First-principles data

formula & space group & system & method & remark & result & observed \\
\hline
V$_2$InC & P6$_3$/mmc & substitutional Cl on the C site, under +1.5% of biaxial strain in the (0001) plane (on the ordered crystal's own axes), 25% Cl & DFT (PBEsol) & - & DOS within ~0.4 eV of E$_F$ 0.833 states/eV per atom; spin polarization near E$_F$ 9.53 %; total magnetization of the cell 2.054 μ_B; maximum local spin moment 0.837 μ_B & - \\
ordered In$_{0.2}$Ga$_{0.2}$Al$_{0.6}$As (11-20) surface & R3m & 4.1 Å film & DFT (PBE) & - & E$_{vac}$ − E$_{CBM}$ 3.6 eV & - \\
MgCd4ZnS6 & P3m1 & neutral S vacancy (site 2 of 6), 36-atom cell & HSE06@PBE & - & calculated largest energy gap near the Fermi level 2.475 eV; calculated energy of the lowest unoccupied state relative to the highest occupied state 2.475 eV & - \\
ordered MoS$_{1.25}$Se$_{0.75}$ & P3m1 & - & GFN1-xTB (tight binding) & doubtful: it relaxed to a cell whose proportions differ from the given one's by over 8% & calculated largest energy gap near the Fermi level 0.380 eV; calculated energy of the lowest unoccupied state relative to the highest occupied state 0.380 eV & - \\
Cu$_4$Al$_3$ (11-20) surface & R-3m & 4.0 Å film & DFT (r2SCAN) & - & WF 4.4 eV & - \\
hexagonal La$_2$O$_2$S (10-11) surface & - & 9.3 Å film & DFT (r2SCAN) & - & E$_{vac}$ − E$_{CBM}$ 1.7 eV & - \\
Sb$_2$S$_3$ & Pnma & - & MACE-MPA-0 (machine-learned potential) & doubtful: it includes the strain energy of another functional's geometry & enthalpy of formation -0.2 eV atom⁻¹ & formation enthalpy = -35.7 kcal/mol (291 K) \\
Bi2O2Se & I4/mmm & (101) surface, 3.7 Å film & PBEsol+D3 & doubtful: it includes the strain energy of another functional's geometry & surface formation energy 0.8 J/m² & - \\